AgO$_4$PZn (P2$_1$/c) | DFT-r2SCAN | electron effective mass m* 0.49 m0
Rb4Ce3SbSe8 (R-3m) | r2SCAN+rVV10 | saturation magnetic polarisation J$_s$ 0.023 T
AlPd$_9$Ti$_2$ (P4/mmm) | DFT-r2SCAN | position of the reflectivity dip 460 nm | minimum reflectance of the dip 60 %
Pd5AgGa (P4/mmm) | DFT-r2SCAN | mean ε2 over 800–2500 nm (interband only, no Drude term) 32
Rh$_5$SnY$_2$Zn$_2$ (P4/mbm) | DFT-r2SCAN | tin 5s occupation number per atom 1.3 | occupied Sn 5s band center relative to the Fermi level -8.02 eV | tin 5p occupation number per atom 2.7 | occupied Sn 5p band center relative to the Fermi level -3.32 eV
IrRu$_2$V (P1) | DFT-r2SCAN | nearest-neighbour bond length d(V–Ru) 2.58 angstrom | nearest-neighbour bond length d(V–Ir) 2.62 angstrom
Ga$_9$LaPd$_3$ (C2/m) | DFT-r2SCAN | La 5d partial density of states at the Fermi level per eV per La atom 0.55 | La 4f partial density of states at the Fermi level per eV per La atom 0.13 | Pd 4d partial density of states at the Fermi level per eV per Pd atom 0.26 | Ga 4s partial density of states at the Fermi level per eV per Ga atom 0.10 | Ga 4p partial density of states at the Fermi level per eV per Ga atom 0.20
V3BrCl7 (Cm) | r2SCAN+U+rVV10 | vanadium 3d occupation number per atom 3.5 | occupied V 3d band center relative to the valence band maximum -2.36 eV | bromine 4p occupation number per atom 5.3 | occupied Br 4p band center relative to the valence band maximum -3.73 eV | chlorine 3p occupation number per atom 5.4 | occupied Cl 3p band center relative to the valence band maximum -3.80 eV
CNb$_3$Sb (Cmcm) | DFT-r2SCAN | free-carrier plasma energy without interband screening 3.66 eV | unscreened plasma energy (minimum over polarisation directions) 3.03 eV | first (lowest) plasmon energy 19.91 eV | solar energy absorption of an opaque layer 42 % | VLT (10 nm film) 22 % | width of the hyperbolic region 0.00 eV
CsScSe$_5$Th (Cmcm) | r2SCAN+rVV10 | EFG tensor eigenvalue V$_{zz}$ for Cs 4.41 ×10²¹ V/m² | asymmetry parameter η of the Cs EFG tensor 0.19 | abs(C$_Q$) for Cs 0.365 MHz | highest Cs NQR frequency 0.078 MHz | EFG tensor eigenvalue V$_{zz}$ for Sc 1.47 ×10²¹ V/m² | asymmetry parameter η of the Sc EFG tensor 0.84
RhSnS4 (C2/m) | r2SCAN+rVV10 | avg. Bader charge (Rh) 0.63 e | avg. Bader charge (Sn) 1.61 e | avg. Bader charge (S) -0.56 e
Al$_2$CaO$_4$ (P6$_3$) | r2SCAN shifted to the HSE06 gap | n(0) 1.63 | clamped-ion dielectric permittivity ε(∞) 2.67 | index of refraction n for 589 nm light 1.65 | birefringence Δn at long wavelengths 0.010 | birefringence at a wavelength of 589 nm 0.010 | Abbe coefficient 60; vs expt.: Al2CaO4 (P21/c): refractive index = 1.643 (at 589 nm), size of the birefringence = 0.02 (single crystal, at 589 nm)
Bi$_2$CsCuS$_4$ (Cmc2$_1$) | r2SCAN+rVV10 | electron effective mass along [100] 0.17 m0 | electron effective mass along b 0.36 m0 | c-axis electron effective mass 4.3 m0
CuK$_3$S$_2$ (R-3c) | r2SCAN+rVV10 | ⟨V$_{Bader}$⟩(K) 23.6 Å³ | ⟨V$_{Bader}$⟩(Cu) 25.3 Å³ | ⟨V$_{Bader}$⟩(S) 40.8 Å³
AtNTh (P4/nmm) | r2SCAN shifted to the HSE06 gap + SOC | n(0) 2.51 | clamped-ion dielectric permittivity ε(∞) 6.30 | index of refraction n for 589 nm light 2.66 | birefringence Δn at long wavelengths 0.142 | birefringence at a wavelength of 589 nm 0.176 | Abbe coefficient 13
Cu$_2$Si$_2$SrTh (P-3m1) | DFT-r2SCAN | average volume per atom 21 A^3/atom